| Formula | System | Functional | Remark | Binding energy relative to 2 separated F interstitials 5.1 Å deep in amorphous InGaZnO$_4$ (positive for binding), with the Fermi level at the a-InGaZnO$_4$ VBM [eV] | Binding energy (positive if bound) relative to 2 separate atoms of interstitial F 5.1 Å into the amorphous InGaZnO$_4$, Fermi level at mid-gap of amorphous InGaZnO$_4$ [eV] | Binding energy relative to 2 separated F interstitials 5.1 Å deep in amorphous InGaZnO$_4$ (positive for binding), with the Fermi level at the a-InGaZnO$_4$ CBM [eV] |
|---|---|---|---|---|---|---|
| oxygen vacancy with 2 incorporated fluorine atoms near the interface of amorphous SiO$_2$ on amorphous InGaZnO$_4$ | z = 1.3 Å into amorphous InGaZnO$_4$, with z = 0 at interface 1 | HSE06 | one site in one model; a lower structure may be missing; not checked against measurements | -3.73 | 1.52 | 2.33 |